DFT results

ωB97M-V//r²SCAN+rVV10 gives the reaction [C4H11O3Si]* + Ru(tmm)(CO)3 → [C4H11O3Si]Ru(tmm)(CO)2* + CO (Ru(tmm)(CO)3 = tricarbonyl(trimethylenemethane)ruthenium) at a full inhibitor layer of butyltrihydroxysilane (bound by Si(nBu)(OH)3 → SiC4H11O3* + H*; 2.8 per nm²), less one molecule per cell, on methyl-terminated amorphous SiO₂ with residual OH (2.8 Si-CH₃ and 1.4 OH per nm²), a model of SiOCH (A = 1.45 nm² per cell) (remark: not checked against measurements; an unconfirmed saddle; one patch of a glass that a learned potential made; the slab may have a lower form) a transition-state energy relative to the separated reactants of 1.09 eV and an activation barrier from the adsorbed state of 1.95 eV.